DFT results

crystal; symmetry; functional; a [angstrom]; lattice parameter c [angstrom]; ρ [g/cc]; mean NN distance [angstrom]; shortest Mn–neighbor distance in the first coordination shell [angstrom]; distance from manganese to the furthest atom in its first coordination sphere [angstrom]
MnFe4B2P; I4/mcm; DFT-PBEsol; 5.415; 10.11; 7.414; 2.077; 2.159; 2.159